First-principles data

Task: estimate the HSE06 result for Mn on Ga's site next to P on N's site in wurtzite GaN in P63mc (charge 0, spin 2, about C3v symmetry, nucleus: Ga with 3 N at 1.93 to 1.94 Å and 1 P at 2.24 Å, 3.74 Å from the atom with the most spin, mean of 3 alike) (remark: the isotropic part lacks core polarization).
Answer: smallest-magnitude principal value of the ⁶⁹Ga hyperfine tensor 11.2 MHz, ⁶⁹Ga A-tensor eigenvalue of intermediate magnitude 11.3 MHz and ⁶⁹Ga A-tensor eigenvalue of largest magnitude 14.7 MHz